Simulation summary

## tetragonal SiS2 in I-42d, at 6 GPa
MS1 results
harmonic mean of the directional hole effective masses: 1.027 m0

## CaNi2GeSi in P4/nmm, on the lattice of CaPt2GeSi
rVV10 results
N(E) within ~0.2 eV of E<sub>F</sub>: 0.679 states/eV per atom

## Cd5Hg2Te7 in R3m
DFT (r2SCAN) results
harmonic mean of the directional hole effective masses: 0.117 m0

## Mo<sub>3</sub>S<sub>4</sub> in #148
GAM results
ΔH<sub>f</sub>: -0.4 eV/atom

## La2FeCoO6 in R-3, -2.25% uniaxial strain along [0001], other dimensions held
PET-OMat-S+D3(BJ) (machine-learned potential) results
strain energy: 5.393 meV/atom
uniaxial stress (+ tensile, − compressive): -6.836 GPa

## Nb3Co4Ge4 in Immm, on the lattice of Hf3Co4Ge4
optB86b-vdW results
N(E) within ~0.4 eV of E<sub>F</sub>: 0.780 states/eV per atom

## BaSrZr<sub>2</sub>As<sub>4</sub>O<sub>16</sub> in #12, under +2.4% shear between [010] and [001]
DFT (r2SCAN) results
remark: doubtful: the differences between the cells may be largely numerical noise or rounding
electron effective mass m*: 0.98 m0

## TlYbSe2 in P63/mmc
hybrid DFT (HSE06) results
remark: 4f levels left out
computed direct band gap: 2.765 eV
harmonic mean of the directional hole effective masses: 0.261 m0

## Cd3Zn2Se2Te3 in R3m, +4.5% shear strain between [1-100] and [0001]
DFT (PBEsol) results
computed E<sub>gap</sub>: 0.3 eV

## Sr6ZnAl in Pmmm
vdW-DF-cx results
remark: doubtful: it includes the strain energy of another functional's geometry
relative energy vs. I4/mmm ordering: 5.571 meV/atom

## V<sub>4</sub>CoNi<sub>4</sub> in #139
DFT (r2SCAN) results
cell volume per atom: 12 Å^3/atom

## Ni<sub>4</sub>InSn<sub>2</sub>Sb in #25
PET-OMat-S (machine-learned potential) results
bulk modulus B: 105 GPa

## Ba<sub>2</sub>FePtO<sub>6</sub> in #225
PBEsol+SOC results
net magnetization: 0.5 μ_B/atom

## Cd<sub>2</sub>SeTe in #156
DFT (r2SCAN) results
polycrystalline shear modulus in the Voigt-Reuss-Hill approximation: 14.11 GPa
Young's modulus (Voigt–Reuss–Hill average): 38.25 GPa
total-energy difference E − E_Pmn21: 9.90 meV/atom
Hill-averaged Poisson ratio: 0.355
polycrystalline longitudinal sound velocity: 3.352 km/s

## PdAuAg2Sn6 in P2
MACE-MPA-0 (machine-learned potential) results
cell volume per atom: 24 Å^3/atom

## YGaI2Cl2 in P-1, +1% biaxial strain in the (001) plane
hybrid DFT (HSE06) results
computed E<sub>gap</sub>: 2.5 eV

## Ba<sub>2</sub>Au<sub>4</sub>InSi<sub>3</sub> in #115
DFT-LDA results
N(E) within ~0.2 eV of E<sub>F</sub>: 0.456 states/eV per atom

## MgSiAsP in #5, I212121-ordered
hybrid DFT (HSE06) results
unit-cell parameter a: 8.214 Å
cell length b: 10.42 Å
lattice constant c: 5.769 Å
mass density: 2.991 g/cm³
avg. NN distance r<sub>NN</sub>: 2.355 Å

## CoPt2Cu3 in Pmmm
DFT (PBEsol) results
lowest optical phonon frequency at Γ (imaginary shown as negative): 67.87 cm⁻¹

## InSeS in P21/c
PET-MAD-S 1.6 (machine-learned potential) results
cell volume per atom: 26 Å^3/atom

## Nb<sub>4</sub>WCr<sub>3</sub>N<sub>4</sub> in #38
PBEsol+DMFT results
computed E<sub>gap</sub>: 0.0 eV

## SnGe5SeTe5 in Pm
DFT (r2SCAN) results
unit-cell parameter a: 7.770 Å
cell length b: 4.193 Å
lattice constant c: 10.38 Å
mass density: 5.897 g/cm³
avg. NN distance r<sub>NN</sub>: 2.791 Å
conventional-cell β: 92.80 °

## CsRbVF2Br4 in I-4m2
hybrid DFT (HSE06) results
computed E<sub>gap</sub>: 2.6 eV

## GaSbO<sub>4</sub> in #12, under +1.5% shear between [010] and [001]
PET-OMat-S (machine-learned potential) results
strain energy: 0.408 meV/atom
shear stress τ: 0.664 GPa

## Ho<sub>2</sub>CN<sub>2</sub>O<sub>2</sub> in #164
CAM-B3LYP results
computed E<sub>gap</sub>: 8.0 eV

## Ti<sub>5</sub>FeZn<sub>4</sub> in #123
DFT (r2SCAN) results
remark: doubtful
lowest optical phonon frequency at Γ (imaginary shown as negative): 71.18 cm⁻¹

## Ti3NbCo2 in P4/mmm
DFT (r2SCAN) results
lowest optical phonon frequency at Γ (imaginary shown as negative): 101.7 cm⁻¹

## Mn4C2PSe in P-6m2
DFT-LDA results
computed E<sub>gap</sub>: 0.0 eV

## ordered inverse spinel Mg<sub>2</sub>TiO<sub>4</sub>
DFT (r2SCAN) results
electron effective mass m*: 3.80 m0

## TlNa4Cl5 in Immm
DFT (r2SCAN) results
electron effective mass m*: 0.97 m0

## CoIr2Ni3Si6 in P4mm
hybrid DFT (HSE06) results
N(E) within ~0.4 eV of E<sub>F</sub>: 0.292 states/eV per atom

## Li<sub>2</sub>KAsI<sub>6</sub> in #148
MACE-MPA-0 (machine-learned potential) results
bulk modulus B: 9 GPa